First-principles data

Task: estimate the HSE06 result for Ba2Bi2O7 in #12 ((010)-plane biaxial strain: -1.2%).
Answer: computed electronic band gap 2.62 eV